| Compound | Space group | Case | Theory | Remark | Formation enthalpy [eV] |
|---|---|---|---|---|---|
| Ta8Al | I4/mmm | neutral Ta vacancy (next to 2 Al and 12 Ta), 27-atom cell, Al-rich | r2SCAN | - | 2.80 |
| Al2CN2Ti5 | R-3m | neutral vacant nitrogen site (Va_N), 40-atom cell, from the pure elements | r2SCAN | - | 3.96 |
| Cu4Te4Ti | I-42m | neutral vacant titanium site (Va_Ti), 36-atom cell, from the pure elements | PET-OMat-S (machine-learned potential) | - | 2.58 |
| ordered Ga0.875Al0.125As | Cm | neutral arsenic-on-gallium antisite defect (As_Ga) (site 3 of 7), 48-atom cell, from the pure elements | WC | doubtful: it includes the strain energy of another functional's geometry | 2.12 |
| C5Nb2WZr2 | Cm | neutral tungsten-on-niobium antisite defect (W_Nb) (site 2 of 2), 30-atom cell, from the pure elements | TM | doubtful: it includes the strain energy of another functional's geometry | 1.37 |
| Co2Ge2PdPt | P4mm | neutral cobalt-on-palladium antisite defect (Co_Pd), 24-atom cell, from the pure elements | HSE06 | doubtful: it includes the strain energy of another functional's geometry | 0.34 |
| AgS6Ti3 | P-31c | neutral native titanium interstitial (Ti_i), 40-atom cell, from the pure elements | r2SCAN+SOC | - | -1.34 |
| Ba2Rh | P42/mnm | neutral oxygen interstitial defect (O_i), 24-atom cell, Ba-rich | r2SCAN | - | -4.75 |
| B5N4P | Imm2 | neutral vacant boron site (Va_B) (next to 2 N and 2 P), 70-atom cell, from the pure elements | HSE06 | doubtful: it includes the strain energy of another functional's geometry | -0.33 |
| Al4Ca2CuPt3 | P-4m2 | neutral vacant aluminum site (Va_Al) (site 1 of 3), 30-atom cell, from the pure elements | vdW-DF3-opt1 | doubtful: it includes the strain energy of another functional's geometry | 2.28 |
| CdHg3Se2Te2 | R3m | neutral vacant cadmium site (Va_Cd), 32-atom cell, from the pure elements | PBEsol | - | 2.25 |
| ordered InAs0.25Sb0.75 | I-42m | neutral indium-on-arsenic antisite defect (In_As), 32-atom cell, from the pure elements | LDA | doubtful: it includes the strain energy of another functional's geometry | 1.06 |